Calculated properties

| crystal | system | method | remark | ground-state Bader charge of Ir [e] | Bader charge on core-ionised Ir, counting the hole's positive charge [e] |
|---|---|---|---|---|---|
| Ir(111) surface with a 1/4 ML (2×2) oxygen overlayer in fcc hollow sites | surface Ir atom (bonded to 9 Ir, and to N of the adsorbate; 1.1 Å below the adsorbate-free surface's top heavy atom) beside intact adsorbed NF3, surface concentration Γ = 0.98 nm⁻² | r2SCAN on r2SCAN+rVV10 geometries | at best metastable, as a reacted form is lower | 0.09 | -0.07 |